crystal & symmetry & functional & remark & result \\
\hline
monoclinic Ba2GeAs2 & No. 14 & r2SCAN with spin–orbit coupling & The undoped crystal's own electrons and holes change the coefficient by 10 μV/K or more up to 10¹⁸ per cm³ at 600 K and up to 10¹⁹ at 900 K, and the second set's often at heavier doping and lower temperature too. Those values, of which some even have their sign reversed, hang on the gap, and on giving electrons and holes the same relaxation time. r2SCAN usually makes a gap too narrow. HSE06 gives these bands a gap of 0.91 eV & 300 K intrinsic carrier concentration 7.5e+13 cm⁻³ \\
3R-GaSe & - & r2SCAN with spin–orbit coupling & - & 600 K intrinsic carrier concentration 3.5e+13 cm⁻³ \\
Sb2S3 & R-3m & HSE06 with spin–orbit coupling & - & 300 K intrinsic carrier concentration 1e+13 cm⁻³ \\
trigonal SrCa2Te3 & No. 164 & HSE06 with spin–orbit coupling & - & 900 K intrinsic carrier concentration 2.2e+14 cm⁻³ \\